According to ωB97M-V//ωB97X-D3(BJ), the gas-phase ion-pair formation e⁻ + InMe(CF3) → InMe⁺ + CF3⁻ + e⁻ (remark: not checked against measurements) has a minimum energy thermochemically required for the reaction at 0 K of 6.83 eV.
According to CCSD(T)//ωB97X-D3(BJ), dissociative electron ionisation of an isolated IrO2(OH)2 molecule into IrO2(OH)⁺, neutral OH and 2 outgoing electrons (remark: not checked against measurements; some of this molecule's thresholds have a large triples correction) has a minimum energy thermochemically required for the reaction at 0 K of 11.81 eV.
At the ωB97M-V//ωB97X-D3(BJ) level, the dissociative attachment of a free electron to ReO3(NH2) (gas phase, products ReO2(NH2)⁻ and O) (remark: not checked against measurements) shows a minimum energy thermochemically required for the reaction at 0 K of 3.97 eV.
At the ωB97M-V//ωB97X-D3(BJ) level, the gas-phase electron-impact dissociative ionization NiCl2(AsH3) + e⁻ → AsH3⁺ + NiCl2 + 2e⁻ (remark: not checked against measurements) shows a minimum energy thermochemically required for the reaction at 0 K of 10.32 eV.